Q: What does r2SCAN+U give for Na2LiMnF5 [No. 46]?
A: The frequency of the lowest-lying optical mode is 68 cm⁻¹.

Q: What does r²SCAN give for Be4BC [P4/mmm]?
A: The E_form is -0.07 eV atom⁻¹.